DFT results

r2SCAN run on VIrO4 in #13 finished: site magnetic moment (max.) = 0.50 μ_B, magnetization = 0.01 T
r2SCAN run on Os2BaO6 in #162 finished: site magnetic moment (max.) = 0.47 μ_B, magnetization = 0.17 T
r2SCAN run on GaRuU in #189 finished: site magnetic moment (max.) = 1.87 μ_B, magnetization = 0.43 T, magnitude of the spin polarisation of the Fermi-level density of states = 5 %
r2SCAN run on Tc2TiBa3O9 in #164 finished: site magnetic moment (max.) = 1.50 μ_B, magnetization = 0.00 T, min(E_non-FM) − EFM = -292 meV per magnetic atom
r²SCAN+rVV10 run on V4S3Br2 in #164 finished: site magnetic moment (max.) = 2.40 μ_B, magnetization = 0.00 T, min(E_non-FM) − EFM = -195 meV per magnetic atom
r2SCAN run on Cr2CsF6 in #5 finished: site magnetic moment (max.) = 3.07 μ_B, magnetization = 0.00 T, min(E_non-FM) − EFM = -6 meV per magnetic atom
r2SCAN run on CuNi4Mn2Sb in #139 finished: site magnetic moment (max.) = 3.80 μ_B, magnetization = 1.14 T, magnitude of the spin polarisation of the Fermi-level density of states = 44 %, min(E_non-FM) − EFM = 15 meV per magnetic atom
PBE run on Ir2GdB2 in #70 finished: site magnetic moment (max.) = 6.91 μ_B, magnetization = 0.00 T, magnitude of the spin polarisation of the Fermi-level density of states = 0.0 %, min(E_non-FM) − EFM = -1 meV per magnetic atom
r2SCAN run on GaWCo2 in #225 finished: site magnetic moment (max.) = 1.36 μ_B, magnetization = 0.69 T, magnitude of the spin polarisation of the Fermi-level density of states = 91 %, min(E_non-FM) − EFM = 93 meV per magnetic atom
r²SCAN+rVV10 run on K2CuF4 in I4/mmm finished: site magnetic moment (max.) = 0.77 μ_B, magnetization = 0.11 T, magnitude of the spin polarisation of the Fermi-level density of states = 100 %, min(E_non-FM) − EFM = 0.0 meV per magnetic atom
r²SCAN+U+rVV10 run on CoMoCl5 in C2221 finished: site magnetic moment (max.) = 2.62 μ_B, magnetization = 0.00 T
r2SCAN run on EuZr2NbN4 in R-3m finished: site magnetic moment (max.) = 6.54 μ_B, magnetization = 0.00 T, magnitude of the spin polarisation of the Fermi-level density of states = 0.0 %, min(E_non-FM) − EFM = -4 meV per magnetic atom